1. NiAs-type VS in P63/mmc: PBE density of states within about 0.2 eV of the Fermi level 0.780 states/eV per atom, mean Fermi velocity 3.428 10⁵ m/s
2. NiAl7 in I4/mmm: LDA density of states within about 0.2 eV of the Fermi level 0.318 states/eV per atom
3. O3-NaTiO2 in R-3m: PBEsol density of states within about 0.2 eV of the Fermi level 0.479 states/eV per atom, mean Fermi velocity 3.239 10⁵ m/s
4. Al1 Cu1 in P4/mmm, -1.5% uniaxial strain along [110]: r2SCAN (remark: doubtful: it relaxed to a cell whose proportions differ from the given one's by over 8%) density of states within about 0.2 eV of the Fermi level 0.278 states/eV per atom, mean Fermi velocity 9.482 10⁵ m/s, energy relative to the unstrained cell 1.517 meV/atom, uniaxial stress, positive in tension -2.036 GPa
5. SnSi5C2 in Cm, -3% biaxial strain in the (001) plane: r2SCAN density of states within about 0.2 eV of the Fermi level 0.085 states/eV per atom, mean in-plane stress, positive in tension -7.850 GPa
6. Al2 Co1 Ir1 in Fm-3m: PBEsol density of states within about 0.2 eV of the Fermi level 0.437 states/eV per atom, mean Fermi velocity 3.401 10⁵ m/s
7. MnTe in P63/mmc, +2.4% biaxial strain in the (0001) plane: TPSS (remark: doubtful) density of states within about 0.2 eV of the Fermi level 0.241 states/eV per atom
8. Ni1 Se1 in Fm-3m, at 3 GPa: r2SCAN density of states within about 0.2 eV of the Fermi level 0.658 states/eV per atom, mean Fermi velocity 7.468 10⁵ m/s